Calculated properties

compound, symmetry, system, method, remark, result, measured
orthorhombic HfNbW₂C₄, #65, -, r²SCAN, -, density of states within about 0.2 eV of the Fermi level 0.331 states/eV per atom, -
ZrSnS2Te2, P3m1, -, HSE06+D3(BJ), -, elastic constant C33 42.48 GPa; elastic constant C44 17.28 GPa; Poisson's ratio (Hill average) 0.266, -
KLuO2, P63/mmc, +4.5% shear strain between [1-100] and [11-20], r²SCAN, -, energy relative to the unstrained cell 7.631 meV/atom; shear stress 3.571 GPa, -
cubic manganese hexafluorotitanate, #225, +2% uniaxial strain parallel to [111], HSE, -, calculated band gap 4.01 eV, -
monoclinic Mg₃Zn₂S₅, #12, -, r²SCAN, -, static dielectric constant 42.8, -
cubic Pt₇Ni, #225, +1% biaxial strain parallel to (001), WC, doubtful, magnetic moment 0.26 μB per atom, -
monoclinic Sr₂Sn₄Sb₃As, #8, -, HSE, -, volume 31.4 Å³ per atom, -
Na2MgHgF6, R3, -1% uniaxial strain along [1-100], DFT-LDA, -, "energy relative to the unstrained cell 0.232 meV/atom; uniaxial stress, positive in tension -0.588 GPa", -
CuAgB2S2Se2, C2, -, r²SCAN, without LO-TO splitting, highest zone-center phonon 641 cm⁻¹, -
cubic TaNi₂Sn, #225, -, GGA-PBEsol, -, bulk modulus 201 GPa, -
rhombohedral CsZn₂BO₃Cl₂, #155, -1% biaxial strain parallel to (0001), r²SCAN, -, volume 23.0 Å³ per atom, -
trigonal Cs₃F₂I, #164, -, r²SCAN, -, volume 35.2 Å³ per atom, -
rhombohedral In₂Ga₂TiN₅, #160, using the In₂Ga₂AlN₅ cell parameters, rev-vdW-DF2, -, calculated band gap 0.00 eV, -
monoclinic tin(II) bromide, #12, pressurized to 2 GPa, r²SCAN+rVV10, -, lattice constant a 12.69 Å; lattice constant b 4.221 Å; lattice constant c 9.752 Å; density 5.319 g/cm³; mean distance to the nearest neighbour 2.869 Å; shortest distance from Sn to its first shell of neighbours 2.797 Å, SnBr2 (Pnma) at ambient pressure: density = 4.923 g/cm³
cubic V₂MoRu, #225, -, mBEEF, -, volume 13.6 Å³ per atom, -
rhombohedral ZnIn₂SnO₆, #146, -, GGA-PBEsol, doubtful, static dielectric constant 14.4, -
rhombohedral SrHgC₂O₆, #148, -, MACE-MPA-0 (machine-learned potential), -, lowest optical phonon at the zone centre (negative if imaginary) 44.14 cm⁻¹, -
trigonal Sr₃OS₂, #164, -, DD-RSH-CAM, -, calculated smallest direct gap 4.667 eV, -
hexagonal Ba₂NiZnAs₂, #187, -, PET-OMat-S (machine-learned potential), -, lowest optical phonon at the zone centre (negative if imaginary) 59.55 cm⁻¹, -
trigonal Al₃B₃As₄Sb₂, #156, -1.5% biaxial strain parallel to (0001), GGA-PBEsol, -, lowest optical phonon at the zone centre (negative if imaginary) 35.59 cm⁻¹, -
hexagonal ZrAuCd₄, #191, -, r²SCAN+SOC, -, volume 20.3 Å³ per atom, -
rhombohedral KRbCdSnCl₆, #146, -, r²SCAN+rVV10, -, calculated smallest direct gap 3.115 eV, -
monoclinic Ba₃Be₂As₄, #12, -, GGA-PBEsol, -, formation energy -0.80 eV per atom, -
trigonal MgZn₂O₃, #164, -, r²SCAN, -, volume 9.6 Å³ per atom, -